| Formula | Space group | Case | Functional | Remark | Formation energy shift per percent of tensile biaxial (001) strain, q = -1, at E_F = E_V [meV/%] | dE_f/dε (uniaxial stress ∥ [100], tensile ε > 0, q = -1, E_F = E_VBM) [meV/%] |
|---|---|---|---|---|---|---|
| InGaZnO4 | P2/m | vacancy of In next to interstitial H, with its cations ordered, in its lowest form at each charge | HSE06 hybrid DFT | the supercell may bias an open shell's anisotropy; not checked against measurements | -2 | 27 |